crystal & space group & system & measured & functional & remark & result \\
\hline
monoclinic zirconium dioxide & P2$_{1}$/c & Pd$_{Zr}$, μ$_{tot}$(q = +2) = 2 μB, μ$_{tot}$(q = +1) = 1 μB, q = +2 in a metastable atomic configuration & - & HISS & the same atoms are lower as another defect; the host itself traps this carrier about as well; this method missed its lab check & double donor level (1+/2+) above E$_{v}$ 0.75 eV; double donor level (1+/2+) below E$_{c}$ 5.39 eV \\
quartz (silicon dioxide) & P3$_{2}$21 & Zr$_{Si}$–Al$_{Si}$ center, μ$_{tot}$(q = +1) = 2 μB, μ$_{tot}$(q = 0) = 1 μB, q = +1 in a metastable atomic configuration & - & HSE & the same atoms are lower as another defect & donor level (0/1+) above E$_{v}$ 0.11 eV; donor level (0/1+) below E$_{c}$ 7.71 eV \\
β-silicon nitride & P6$_{3}$/m & Ge$_{Si}$–C$_{Si}$ center, μ$_{tot}$(q = 0) = 0 μB, μ$_{tot}$(q = -1) = 1 μB, q = 0 in a metastable atomic configuration & - & DD-r2SCAN & - & acceptor level (1−/0) above E$_{v}$ 4.44 eV; acceptor level (1−/0) below E$_{c}$ 2.51 eV \\
ordered Hf$_{0.5}$Zr$_{0.5}$O$_{2}$ & Pc & Y$_{Hf}$–W$_{Hf}$ center, atomically ordered alloy, global-minimum geometry for each charge state q & - & DD-r2SCAN & not checked against measurements & donor level (0/1+) above E$_{v}$ 3.55 eV; pressure derivative of the (+1/0) level position above the valence-band maximum 3 meV/GPa; pressure coefficient of the (+1/0) transition level relative to the conduction band, as depth below the CBM 10 meV/GPa \\
zinc blende ZnTe & - & Pd$_{i}$ & - & G₀W₀@r2SCAN + r2SCAN+rVV10 relaxation energies & a lower state may be missing; spin-orbit coupling matters here, and is left out; less sure for a partly filled d or f shell; not converged with the cell's size; not checked against measurements & donor level (0/1+) above E$_{v}$ 0.12 eV \\
cubic yttria & Ia$\bar{3}$ & Y-site vanadium, 6-coordinate Y site, mean Y–O bond length 2.28 Å, spin-only moments 1 μB (charge +3) and 0 μB (charge +2) & - & DD-r2SCAN & the host itself traps this carrier about as well & triple donor level (2+/3+) above E$_{v}$ 1.04 eV; triple donor level (2+/3+) below E$_{c}$ 5.78 eV \\
alpha-gallium(III) nitride & - & Mn$_{Ga}$–Mg$_{Ga}$ center, ground-state configuration in each charge state & - & r²SCAN & not checked against measurements & donor level (0/1+) above E$_{v}$ 0.82 eV; pressure derivative of the (+1/0) level position above the valence-band maximum 3 meV/GPa; pressure coefficient of the (+1/0) transition level relative to the conduction band, as depth below the CBM 33 meV/GPa \\
O interstitial in 2:1:3 (In:Ga:Zn) amorphous In-Ga-Zn oxide & - & at a site where it rests at charge 0 as a peroxide ion, with O bonded to Ga at 1.91 Å, In at 2.38 Å, and O bonded to Zn at 2.01 Å, Zn at 2.02 Å, Zn at 2.15 Å & - & HSE06 (relaxed in HSE06) & a learned potential made the glass; not checked against measurements, and a related check on crystals missed; one site in one model; includes a lasting rearrangement of the glass & double acceptor level (2−/1−) above E$_{v}$ 0.77 eV \\
cubic ordered In$_{0.25}$Al$_{0.75}$As & P$\bar{4}$3m & Ta$_{In}$, alloy with ordered site occupancies & - & HSE & spin-orbit coupling matters here, and is left out; less sure for a partly filled d or f shell & double donor level (1+/2+) above E$_{v}$ 0.40 eV; double donor level (1+/2+) below E$_{c}$ 1.75 eV; donor level (0/1+) above E$_{v}$ 0.95 eV; donor level (0/1+) below E$_{c}$ 1.20 eV \\
zinc-blende InP & F-43m & Mo on In's site, in its lowest form at each charge & - & r²SCAN & the spin is unsure & donor level (0/1+) above E$_{v}$ 0.88 eV; pressure derivative of the (+1/0) level position above the valence-band maximum -17 meV/GPa; pressure coefficient of the (+1/0) transition level relative to the conduction band, as depth below the CBM 103 meV/GPa \\
cubic dysprosia & Ia$\bar{3}$ & Cr$_{i}$ & - & HSE & a lower state may be missing; less sure for a partly filled d or f shell; the host's gap may be too narrow; this method missed its lab check & donor level (0/1+) above E$_{v}$ 4.78 eV; donor level (0/1+) below E$_{c}$ 0.68 eV \\
4H-silicon carbide & - & C$_{i}$–B$_{Si}$ center, ground-state configuration in each charge state & - & DD-r2SCAN & its two charges lie on unlike sites or axes; not checked against measurements & acceptor level (1−/0) above E$_{v}$ 2.91 eV; pressure derivative of the (0/-1) level position above the valence-band maximum -5 meV/GPa; pressure coefficient of the (0/-1) transition level relative to the conduction band, as depth below the CBM 8 meV/GPa \\
zinc blende gallium(III) phosphide & F$\bar{4}$3m & Ga$_{P}$, μ$_{tot}$(q = -1) = 1 μB, μ$_{tot}$(q = -2) = 0 μB & - & HISS & this method missed its lab check & double acceptor level (2−/1−) above E$_{v}$ 1.41 eV; double acceptor level (2−/1−) below E$_{c}$ 1.13 eV \\
zinc blende ZnSe & - & Se$_{i}$, μ$_{tot}$(q = +1) = 1 μB, μ$_{tot}$(q = 0) = 0 μB & - & HISS & this method missed its lab check & donor level (0/1+) above E$_{v}$ 0.53 eV; donor level (0/1+) below E$_{c}$ 2.33 eV \\
Ni on S's site in free-standing monolayer 1T-SnS2 & - & - & - & rev-vdW-DF2 & the same atoms are lower as another defect; such values missed their lab check & acceptor level (1−/0) above E$_{v}$ 1.68 eV; acceptor level (1−/0) below E$_{c}$ -0.20 eV; vacuum-referenced (0/-1) charge transition level -5.26 eV \\
cubic diamond (carbon) & - & O$_{C}$, μ$_{tot}$(q = 0) = 0 μB, μ$_{tot}$(q = -1) = 1 μB & C60 (Fm-3m): defect level below the conduction band 0.3 eV (film, for O, acceptor-like recombination centre) & DD-r2SCAN & the spin is unsure; may be a broken-symmetry spin state & acceptor level (1−/0) above E$_{v}$ 4.36 eV; acceptor level (1−/0) below E$_{c}$ 1.22 eV \\